At the r2SCAN meta-GGA level, CuW3Se6 (space group Cmc21) shows a net magnetic moment μ of 0.00 Bohr magnetons per atom.
At the r2SCAN meta-GGA level, Co4Be2AlB (space group I4/mmm) shows a density ρ of 6.81 g/cm^3, a cohesive energy per atom of 4.71 eV/atom and a D(EF) of 0.30 per eV per atom.
At the HSEsol level, Rb2AgP3S9 (space group P1) shows a V/N of 29.2 Å³ per atom.
At the r2SCAN+rVV10 level, HgPo (space group P3121) shows a net magnetic moment μ of 0.00 Bohr magnetons per atom.
According to r2SCAN meta-GGA, Pd2AlSi2 (space group I4/mmm) has a density ρ of 6.16 g/cm^3, a cohesive energy per atom of 4.42 eV/atom and a D(EF) of 0.33 per eV per atom.
According to r2SCAN meta-GGA, LiC3O6(PF6) (space group R-3) has a V/N of 13.5 Å³ per atom.
At the r2SCAN meta-GGA level, YCo2S (space group P4mm) (spin polarization neglected) shows a formation enthalpy of -0.55 eV/atom.
At the r2SCAN meta-GGA level, TiNbCr4 (space group F-43m) shows a V/N of 13.5 Å³ per atom.
At the DFT (PBE) level, Sr2ErRuO6 (space group P21/c) shows a formation enthalpy of -2.47 eV/atom.
According to r2SCAN meta-GGA, Co2NbO6 (space group P-31m) has a density ρ of 5.99 g/cm^3, an E_compound − E_competing phases of 50 meV/atom, a cohesive energy per atom of 5.47 eV/atom and a D(EF) of 0.57 per eV per atom.
According to r2SCAN meta-GGA, ZnGeS2 (space group P63mc) has a formation enthalpy of -0.53 eV/atom.
At the r2SCAN meta-GGA level, tetragonal Bi4Ti3O12 shows a formation enthalpy of -2.23 eV/atom.
At the r2SCAN+U level, LiV2O4 (space group P41) shows a highest magnetic moment on any atom of 1.38 μ_B, a μ_0M_s of 0.50 T and a min(E_non-FM) − EFM of 8 meV per magnetic atom.
According to r2SCAN+rVV10, ReTcTe4 (space group P-1) has an area-normalized exfoliation energy of 21.5 meV/Å^2.
According to r2SCAN meta-GGA, Zr4MoBeSi2 (space group I4/mcm) has a bulk modulus of 142 GPa.
At the r2SCAN meta-GGA level, BiCdO2Br (space group Cmcm) shows a V/N of 19.4 Å³ per atom.